Computed values

- Mg3ZnO4 [Cm]: HSE06 theoretical bandgap 4.3 eV
- ZnAu$_7$Ba$_2$ [P$\bar{4}$m2]: r2SCAN theoretical E$_g$^SOC 0.00 eV
- BeLuTlS$_3$ [Cmcm]: r2SCAN per-atom electron population of the occupied S(3p) states 4.6, occupied S 3p band center relative to the valence band maximum -2.47 eV
- CaH4P2O8 [P-1]: r2SCAN shifted to the HSE06 gap static index of refraction (electronic only) 1.58, ion-clamped dielectric constant 2.49, n at 589 nm 1.59, long-wavelength birefringence 0.056, birefringence Δn at 589 nm 0.057, V$_d$ 86 [experiment: refractive index 1.548 (triclinic, single crystal, at 610 nm, least principal value)]
- AuRh$_6$Sc$_5$ [Immm]: r2SCAN heat of formation -0.9 eV atom⁻¹
- AgNaCsAs [P2$_1$/m]: r2SCAN+rVV10 Ag–As nearest-neighbor distance 2.54 Å, Na–As nearest-neighbor distance 2.96 Å, Cs–As nearest-neighbor distance 3.60 Å
- BaIn6Ge2 [P4/mmm]: r2SCAN wavelength of the reflectance dip 480 nm, reflectance R(λ$_{dip}$) 72 %
- Au$_5$Ag$_2$Pd$_5$ [C2/m]: r2SCAN N(E$_F$) 0.39 per eV per atom